Computed values

Task: estimate the r2SCAN+rVV10 result for Sb<sub>2</sub>XeF<sub>14</sub> (space group P-1).
Answer: mean Bader charge (Sb) 3.40 e, mean Bader charge (Xe) 2.39 e and mean Bader charge (F) -0.66 e

Q: What does DFT-r2SCAN give for MgHf<sub>2</sub>Zr<sub>3</sub>N<sub>6</sub> (space group C2/m)?
A: The mean Bader charge (Mg) is 1.73 e, the mean Bader charge (Hf) is 2.17 e, the mean Bader charge (Zr) is 1.99 e and the mean Bader charge (N) is -2.01 e.